DFT results

MoV4(0001) slab in #166, 13.0 Å thick by DFT (r2SCAN) → work function 3.8 eV
Pd4InSb3(010) slab in #44, 11.2 Å thick by DFT (r2SCAN) (remark: doubtful: the cells may differ in a second way, such as a distortion that only some of them made, so their differences needn't come from the stated change) → work function 5.0 eV
NbW2Si6 in I4/mmm, (110) surface, 4.5 Å film by DFT (PBEsol) → work function 4.4 eV
In2Pd(111) slab in #225, 18.3 Å thick by TM → work function 4.0 eV